* SnAuBa (P6_3/mmc), -0.75% equibiaxial strain in (11-20): HSEsol (remark: without LO-TO splitting) maximum zone-center phonon frequency (no LO-TO splitting) 156 cm⁻¹
* rhombohedral double perovskite TaBiBa2O6, at p = 5 GPa: r²SCAN static dielectric constant ε0 63.6
* GaAl2Ag3Au3Y3 (Imm2), uniaxial [001] strain of +1.2%: HSE near-Fermi-level density of states (DOS, window half-width ≈ 0.4 eV) 0.307 states/eV per atom
* NiAs-type ScTe: GGA-PBEsol θD from the mean sound velocity 288.7 K